Simulation summary

1. CsF7Sb2 (No. 15): r2SCAN energy of formation -2.66 eV/atom
2. IrOY3 (001) (No. 63): r2SCAN+rVV10 work function 2.94 eV
3. AlCdPd2 (No. 123): r2SCAN energy of formation -0.72 eV/atom
4. CuTaZr (No. 129): r2SCAN bulk modulus 143 GPa
5. Ba2CoCu2LaO7 (No. 46): r2SCAN calculated band gap 0.00 eV
6. lithium aluminum disulfide (No. 33), start: r²SCAN: G0W0@r2SCAN least direct gap by G0W0 from r2SCAN 6.37 eV, excess of the least direct gap over the band gap by G0W0 from r2SCAN 0.02 eV
7. ordered Ge0.25Si0.75 (110) (No. 115): r2SCAN surface energy 1.56 J/m2
8. cesium ruthenate (101) (No. 62): r2SCAN surface energy 0.23 J/m2
9. AgAl3Gd2 (No. 25): r2SCAN (remark: the magnetic order is undecided) largest atomic moment 7.25 μB, magnetisation 1.34 T, size of the spin polarisation at Fermi level 6 %, lead of parallel spins over the best other order 9 meV per magnetic atom
10. magnesium nitride (No. 51): r2SCAN+rVV10 density 2.73 g/cm³, energy above competing phases 96 meV/atom, cohesive energy 3.87 eV/atom; vs experiment: Mg3N2 (Ia-3): density 2.7 g/cm³, cohesive energy 439.58 kcal/mol (0 K)
11. nickel monophosphide (No. 36): r2SCAN density 6.08 g/cm³, energy above competing phases 45 meV/atom, cohesive energy 4.45 eV/atom, states at Fermi level 0.37 per eV per atom
12. NTi3 (No. 167), isolated Ag solute atom: r2SCAN heat of solution of Ag 2.45 eV, heat of solution of Ag at saturation 2.59 eV, change of volume by one atom of Ag 1.0 Å³
13. O3PbRb2 (No. 36): r2SCAN+rVV10 net moment 0.00 μB/atom
14. MgCd4Se5 (I-4), interstitial H: the study of a defect (r2SCAN+rVV10, against HSE06's band edges) defect's formation energy in mid-gap, under the growth that favours it 1.48 eV
15. LiGa(BO3)(OH)·H2O (No. 9): r2SCAN+rVV10 energy of formation -1.85 eV/atom
16. AsN9 (No. 14): HSE06 calculated band gap 4.52 eV
17. MgN2Zr (No. 141): HSE06 net moment 0.00 μB/atom
18. Sb2SiZn (No. 122): r2SCAN volume 27.5 Å³/atom
19. C2F4O4S (No. 14): r2SCAN+rVV10 density 2.32 g/cm³, energy above competing phases 191 meV/atom, cohesive energy 4.48 eV/atom
20. BaHfN2 (No. 129), neutral hafnium vacancy (VHf), at the Hf-rich extreme: r2SCAN defect formation energy 8.88 eV
21. Ti3W (P21/m): r2SCAN bulk modulus 137 GPa
22. Fe2TiAl (Fm-3m), (100) surface: RPBE adsorption energy of H by RPBE -0.49 eV
23. Tl8Ti8W7SeO40F8 (C2), (100) surface: r2SCAN surface energy 0.71 J/m2
24. barium pyrovanadate (No. 2), titanium incorporated on the vanadium sublattice (Ti_V): r2SCAN, against HSE06's band edges defect's donor level, below the conduction-band bottom 3.40 eV, defect's deepest level, from the nearer band edge 1.75 eV, defect's acceptor level, above the valence-band top 1.75 eV, defect's classical barrier to capture 1.70 eV, peak energy of the acceptor's emission 2.61 eV
25. Ag4BaTe3 (No. 123): r2SCAN+rVV10 density 7.28 g/cm³, energy above competing phases 47 meV/atom, cohesive energy 3.36 eV/atom
26. Bi4GeTe7 (P-3m1): r2SCAN+D4 energy of formation -0.22 eV/atom; vs experiment: formation enthalpy -191 kJ/mol
27. HgCd2Se3 (Cc): r2SCAN bulk modulus 51 GPa
28. praseodymium metaborate (No. 15): r2SCAN density 4.34 g/cm³, energy above competing phases -3 meV/atom
29. Si8Se7S (P-1): r2SCAN+D4 shear modulus 20 GPa, Young's modulus 48 GPa
30. Cu2Ge2Tm (103) (No. 139): r2SCAN adsorption energy of whole H2O in r2SCAN -0.94 eV
31. BiC3Ti4 (No. 166): r2SCAN calculated band gap 0.00 eV
32. La2P3Pd6 (20-21) (No. 189): PBEsol surface energy 1.38 J/m2